Simulation summary

α-quartz SiO2 (P3221), Sn on Si's site next to interstitial H, in its lowest form at each charge
functional: DD-r2SCAN
remark: depends on the cell's size; not checked against measurements
d(E$_T$ − E$_V$)/dp, 0/-1 level: 87 meV/GPa
d[E$_C$ − ε(0/-1)]/dP: 42 meV/GPa